We ran PET-MAD-S 1.6 (machine-learned potential) on HfTiCu (P4/nmm, #129) and found that its elastic constant C44 is 84.40 GPa, its Poisson's ratio (Hill average) is 0.284, its longitudinal speed of sound in a polycrystal is 4.453 km/s, its transverse speed of sound in a polycrystal is 2.446 km/s and its elastic Debye temperature is 317.1 K. When Sb substituting for Ta (site 1 of 2) in TaIr (Pmma) (1 in 12) is calculated with r2SCAN-L, the density of states within about 0.4 eV of the Fermi level is 0.732 states/eV per atom.